First-principles data

trigonal Ga5Al3Sb8 (P3m1) was studied in r²SCAN, where its hole eff. mass (directional harmonic avg.) equals 0.121 m_0.
tetragonal Sc2Ga2AlAs5 (I-4m2) was studied in GGA-PBEsol, where its hole eff. mass (directional harmonic avg.) equals 0.499 m_0.
Within r²SCAN, orthorhombic CrIn2SbO8 (Cmmm) is found to have a hole eff. mass (directional harmonic avg.) of 1.822 m_0 and a maximum local spin moment of 1.077 Bohr magnetons.
Within MGGAC, monoclinic In2Ga2STe3 (Pm) is found to have a hole eff. mass (directional harmonic avg.) of 0.441 m_0.
B2NP (I-42d) was studied in GLLB-SC, where its hole eff. mass (directional harmonic avg.) equals 0.942 m_0.
monoclinic barium yttrium tantalate (C2/m) was studied in vdW-DF-cx (remark: doubtful), where its hole eff. mass (directional harmonic avg.) equals 1.814 m_0.
Within r2SCAN+D3(BJ), Mg2LaTaO6 (C2/m) (remark: doubtful) is found to have a hole eff. mass (directional harmonic avg.) of 1.684 m_0.
Within BLYP, monoclinic MgPb2SnSe2S2 (P2/m) is found to have a hole eff. mass (directional harmonic avg.) of 0.100 m_0.